r²SCAN+SOC predicts that holes in KPd2O3 (R-3m) (remark: The undoped crystal's own electrons and holes change the coefficient by 10 μV/K or more up to 10¹⁹ per cm³ at 600 K and up to 10²⁰ at 900 K, and the second set's often at heavier doping and lower temperature too. Those values hang on the gap, and on giving electrons and holes the same relaxation time. r2SCAN usually makes a gap too narrow. HSE06 gives these bands a gap of 1.71 eV) has a peak relaxation-time-normalized power factor at 300 K of 6.5 ×10¹⁰ W/(m K² s), a peak relaxation-time-normalized power factor at 600 K of 14 ×10¹⁰ W/(m K² s) and a peak relaxation-time-normalized power factor at 900 K of 24 ×10¹⁰ W/(m K² s).
HSE06+SOC predicts that electrons in Sr2CaSe3 (P-3m1) has a peak relaxation-time-normalized power factor at 300 K of 10 ×10¹⁰ W/(m K² s), a peak relaxation-time-normalized power factor at 600 K of 28 ×10¹⁰ W/(m K² s) and a peak relaxation-time-normalized power factor at 900 K of 51 ×10¹⁰ W/(m K² s).
HSE06+SOC predicts that holes in rutile SnO2 (P42/mnm) has a peak relaxation-time-normalized power factor at 300 K of 4.7 ×10¹⁰ W/(m K² s), a peak relaxation-time-normalized power factor at 600 K of 14 ×10¹⁰ W/(m K² s) and a peak relaxation-time-normalized power factor at 900 K of 30 ×10¹⁰ W/(m K² s).
HSE06+SOC gives holes in the valence band of Bi4V2O11 (Cm, No. 8) a peak relaxation-time-normalized power factor at 300 K of 5.9 ×10¹⁰ W/(m K² s), a peak relaxation-time-normalized power factor at 600 K of 12 ×10¹⁰ W/(m K² s) and a peak relaxation-time-normalized power factor at 900 K of 14 ×10¹⁰ W/(m K² s).
HSE06+SOC predicts that holes in the valence band of CuPt-ordered InAs0.5P0.5 (R3m, No. 160) has a peak τ-scaled power factor σS²/τ at 300 K under the constraint abs(S) ≥ 100 μV K⁻¹ of 5.6 ×10¹⁰ W/(m K² s) and a peak τ-scaled power factor σS²/τ at 600 K under the constraint abs(S) ≥ 100 μV K⁻¹ of 26 ×10¹⁰ W/(m K² s).
HSE06+SOC predicts that electrons in ZnAl2Te4 (I-4) has a peak relaxation-time-normalized power factor at 300 K of 12 ×10¹⁰ W/(m K² s), a peak relaxation-time-normalized power factor at 600 K of 42 ×10¹⁰ W/(m K² s) and a peak relaxation-time-normalized power factor at 900 K of 81 ×10¹⁰ W/(m K² s).
HSE06+SOC gives electrons in the conduction band of palmierite-type Ba3V2O8 a peak relaxation-time-normalized power factor at 300 K of 15 ×10¹⁰ W/(m K² s), a peak relaxation-time-normalized power factor at 600 K of 22 ×10¹⁰ W/(m K² s) and a peak relaxation-time-normalized power factor at 900 K of 22 ×10¹⁰ W/(m K² s).
HSE06+SOC gives holes in the valence band of Ba3Se2S (Immm, No. 71) a peak τ-scaled power factor σS²/τ at 300 K under the constraint abs(S) ≥ 100 μV K⁻¹ of 16 ×10¹⁰ W/(m K² s).
r²SCAN+SOC gives electrons in the conduction band of SrCuScS3 (Cmcm, No. 63) (remark: The undoped crystal's own electrons and holes change the coefficient by 10 μV/K or more up to 10¹⁸ per cm³ at 900 K, and the second set's often at heavier doping and lower temperature too. Those values hang on the gap, and on giving electrons and holes the same relaxation time. r2SCAN usually makes a gap too narrow. HSE06 gives these bands a gap of 1.88 eV) a peak relaxation-time-normalized power factor at 300 K of 4.4 ×10¹⁰ W/(m K² s), a peak relaxation-time-normalized power factor at 600 K of 13 ×10¹⁰ W/(m K² s) and a peak relaxation-time-normalized power factor at 900 K of 25 ×10¹⁰ W/(m K² s).
r²SCAN+SOC gives holes in the valence band of BaTiOF4 (Pbcm, No. 57) a peak relaxation-time-normalized power factor at 300 K of 14 ×10¹⁰ W/(m K² s), a peak relaxation-time-normalized power factor at 600 K of 21 ×10¹⁰ W/(m K² s) and a peak relaxation-time-normalized power factor at 900 K of 23 ×10¹⁰ W/(m K² s).
r²SCAN+SOC predicts that holes in BiPdSbO6 (P312) (remark: The undoped crystal's own electrons and holes change the coefficient by 10 μV/K or more up to 10¹⁹ per cm³ at 900 K, and the second set's often at heavier doping and lower temperature too. Those values hang on the gap, and on giving electrons and holes the same relaxation time. r2SCAN usually makes a gap too narrow. HSE06 gives these bands a gap of 1.62 eV) has a peak relaxation-time-normalized power factor at 300 K of 14 ×10¹⁰ W/(m K² s), a peak relaxation-time-normalized power factor at 600 K of 33 ×10¹⁰ W/(m K² s) and a peak relaxation-time-normalized power factor at 900 K of 43 ×10¹⁰ W/(m K² s).
r²SCAN+SOC predicts that holes in the valence band of Cs(NH3)NH2 (Pnma, No. 62) (remark: The holes are so heavy that they may hop rather than move in bands, which the calculation assumes) has a peak relaxation-time-normalized power factor at 300 K of 13 ×10¹⁰ W/(m K² s), a peak relaxation-time-normalized power factor at 600 K of 15 ×10¹⁰ W/(m K² s) and a peak relaxation-time-normalized power factor at 900 K of 14 ×10¹⁰ W/(m K² s).
HSE06+SOC predicts that electrons in the conduction band of Cu2ZnSnTe3Se (Cm, No. 8) has a peak τ-scaled power factor σS²/τ at 300 K under the constraint abs(S) ≥ 100 μV K⁻¹ of 2.0 ×10¹⁰ W/(m K² s), a peak τ-scaled power factor σS²/τ at 600 K under the constraint abs(S) ≥ 100 μV K⁻¹ of 9.2 ×10¹⁰ W/(m K² s) and a peak τ-scaled power factor σS²/τ at 900 K under the constraint abs(S) ≥ 100 μV K⁻¹ of 20 ×10¹⁰ W/(m K² s).
r²SCAN+SOC predicts that holes in rutile GeO2 (P42/mnm) has a peak relaxation-time-normalized power factor at 300 K of 4.8 ×10¹⁰ W/(m K² s), a peak relaxation-time-normalized power factor at 600 K of 13 ×10¹⁰ W/(m K² s) and a peak relaxation-time-normalized power factor at 900 K of 25 ×10¹⁰ W/(m K² s).
r²SCAN+SOC predicts that electrons in the conduction band of Ba2Zr3O8 (C2/m, No. 12) has a peak τ-scaled power factor σS²/τ at 300 K under the constraint abs(S) ≥ 100 μV K⁻¹ of 7.0 ×10¹⁰ W/(m K² s).
HSE06+SOC predicts that holes in the valence band of ordered MgSn0.5Ge0.5P2 (I-4, No. 82) has a peak τ-scaled power factor σS²/τ at 300 K under the constraint abs(S) ≥ 100 μV K⁻¹ of 14 ×10¹⁰ W/(m K² s).
r²SCAN+SOC gives electrons in NbGa3 (I4/mmm) (remark: The undoped crystal's own electrons and holes change the coefficient by 10 μV/K or more up to 10²¹ per cm³ at 300 K, up to 10²¹ at 600 K and up to 10²¹ at 900 K, and the second set's often at heavier doping and lower temperature too. Those values, of which some even have their sign reversed, hang on the overlap, and on giving electrons and holes the same relaxation time. HSE06 gives these bands no gap) a peak relaxation-time-normalized power factor at 300 K of 0.23 ×10¹⁰ W/(m K² s), a peak relaxation-time-normalized power factor at 600 K of 0.60 ×10¹⁰ W/(m K² s) and a peak relaxation-time-normalized power factor at 900 K of 2.9 ×10¹⁰ W/(m K² s).
r²SCAN+SOC gives holes in the valence band of SrGaNbO5 (C2/c, No. 15) a peak relaxation-time-normalized power factor at 300 K of 13 ×10¹⁰ W/(m K² s), a peak relaxation-time-normalized power factor at 600 K of 21 ×10¹⁰ W/(m K² s) and a peak relaxation-time-normalized power factor at 900 K of 25 ×10¹⁰ W/(m K² s).
HSE06+SOC predicts that electrons in the conduction band of Cu2SnSe2S (Cmc21, No. 36) has a peak τ-scaled power factor σS²/τ at 300 K under the constraint abs(S) ≥ 100 μV K⁻¹ of 1.1 ×10¹⁰ W/(m K² s) and a peak τ-scaled power factor σS²/τ at 600 K under the constraint abs(S) ≥ 100 μV K⁻¹ of 3.1 ×10¹⁰ W/(m K² s).
HSE06+SOC gives holes in BaSrO2 (P4/mmm) a peak τ-scaled power factor σS²/τ at 300 K under the constraint abs(S) ≥ 100 μV K⁻¹ of 11 ×10¹⁰ W/(m K² s).
HSE06+SOC predicts that electrons in Si2Te3S (Cm) has a peak τ-scaled power factor σS²/τ at 900 K under the constraint abs(S) ≥ 100 μV K⁻¹ of 17 ×10¹⁰ W/(m K² s).
r²SCAN+SOC gives holes in CaMo2O7 (P21) (remark: The holes are so heavy that they may hop rather than move in bands, which the calculation assumes) a peak relaxation-time-normalized power factor at 300 K of 1.3 ×10¹⁰ W/(m K² s), a peak relaxation-time-normalized power factor at 600 K of 1.4 ×10¹⁰ W/(m K² s) and a peak relaxation-time-normalized power factor at 900 K of 1.6 ×10¹⁰ W/(m K² s).
HSE06+SOC predicts that holes in the valence band of Li2C6H4O8S2·2H2O (P-1, No. 2) (remark: The holes are so heavy that they may hop rather than move in bands, which the calculation assumes) has a peak relaxation-time-normalized power factor at 300 K of 5.1 ×10¹⁰ W/(m K² s), a peak relaxation-time-normalized power factor at 600 K of 4.3 ×10¹⁰ W/(m K² s) and a peak relaxation-time-normalized power factor at 900 K of 3.3 ×10¹⁰ W/(m K² s).
DFT-HSE06 gives holes in the valence band of TbCu4In (F-43m, No. 216) a peak τ-scaled power factor σS²/τ at 300 K under the constraint abs(S) ≥ 100 μV K⁻¹ of 39 ×10¹⁰ W/(m K² s).
HSE06+SOC predicts that holes in the valence band of BaCuScSe3 (Cmcm, No. 63) has a peak τ-scaled power factor σS²/τ at 300 K under the constraint abs(S) ≥ 100 μV K⁻¹ of 3.1 ×10¹⁰ W/(m K² s).
r²SCAN+SOC predicts that holes in the valence band of WO2Cl2 (Pmc21, No. 26) has a peak relaxation-time-normalized power factor at 300 K of 26 ×10¹⁰ W/(m K² s), a peak relaxation-time-normalized power factor at 600 K of 37 ×10¹⁰ W/(m K² s) and a peak relaxation-time-normalized power factor at 900 K of 38 ×10¹⁰ W/(m K² s).
HSE06+SOC gives holes in the valence band of Ge2OF2 (C2/m, No. 12) a peak relaxation-time-normalized power factor at 300 K of 20 ×10¹⁰ W/(m K² s), a peak relaxation-time-normalized power factor at 600 K of 39 ×10¹⁰ W/(m K² s) and a peak relaxation-time-normalized power factor at 900 K of 51 ×10¹⁰ W/(m K² s).
r²SCAN+SOC gives holes in AgCuHgSiSe4 (I-4) (remark: The undoped crystal's own electrons and holes change the coefficient by 10 μV/K or more up to 10¹⁸ per cm³ at 300 K, up to 10¹⁹ at 600 K and up to 10²⁰ at 900 K, and the second set's often at heavier doping and lower temperature too. Those values, of which some even have their sign reversed, hang on the gap, and on giving electrons and holes the same relaxation time. r2SCAN usually makes a gap too narrow. HSE06 gives these bands a gap of 0.80 eV) a peak τ-scaled power factor σS²/τ at 300 K under the constraint abs(S) ≥ 100 μV K⁻¹ of 24 ×10¹⁰ W/(m K² s).
r²SCAN+SOC gives holes in the valence band of ordered SrZr0.25Ti0.75O3 (Pmmm, No. 47) a peak relaxation-time-normalized power factor at 300 K of 24 ×10¹⁰ W/(m K² s), a peak relaxation-time-normalized power factor at 600 K of 44 ×10¹⁰ W/(m K² s) and a peak relaxation-time-normalized power factor at 900 K of 59 ×10¹⁰ W/(m K² s).
r²SCAN+SOC gives electrons in the conduction band of Y3Cu3Sb4 (I-43d, No. 220) (remark: The undoped crystal's own electrons and holes change the coefficient by 10 μV/K or more up to 10¹⁹ per cm³ at 600 K and up to 10¹⁹ at 900 K, and the second set's often at heavier doping and lower temperature too. Those values hang on the gap, and on giving electrons and holes the same relaxation time. r2SCAN usually makes a gap too narrow. HSE06 gives these bands a gap of 0.51 eV) a peak relaxation-time-normalized power factor at 300 K of 4.0 ×10¹⁰ W/(m K² s), a peak relaxation-time-normalized power factor at 600 K of 11 ×10¹⁰ W/(m K² s) and a peak relaxation-time-normalized power factor at 900 K of 20 ×10¹⁰ W/(m K² s).
r²SCAN+SOC predicts that electrons in the conduction band of Hg3SeS2 (Cc, No. 9) (remark: The undoped crystal's own electrons and holes change the coefficient by 10 μV/K or more up to 10¹⁸ per cm³ at 300 K, up to 10¹⁹ at 600 K and up to 10¹⁹ at 900 K, and the second set's often at heavier doping and lower temperature too. Those values hang on the overlap, and on giving electrons and holes the same relaxation time. r2SCAN can close a real gap) has a peak relaxation-time-normalized power factor at 300 K of 0.69 ×10¹⁰ W/(m K² s), a peak relaxation-time-normalized power factor at 600 K of 2.3 ×10¹⁰ W/(m K² s) and a peak relaxation-time-normalized power factor at 900 K of 4.7 ×10¹⁰ W/(m K² s).
HSE06+SOC gives electrons in the conduction band of Ruddlesden–Popper Ba3Zr2O7 a peak τ-scaled power factor σS²/τ at 600 K under the constraint abs(S) ≥ 100 μV K⁻¹ of 14 ×10¹⁰ W/(m K² s) and a peak τ-scaled power factor σS²/τ at 900 K under the constraint abs(S) ≥ 100 μV K⁻¹ of 31 ×10¹⁰ W/(m K² s).